trigonal GaSrSiH (space group P3m1), (0001)-plane biaxial strain: +2%; PBE0@PBE; calculated band gap Eg 1.25 eV
zinc blende indium phosphide (space group F-43m); GLLB-SC; calculated band gap Eg 1.48 eV [experiment: band gap 1.42 eV (zincblende, direct)]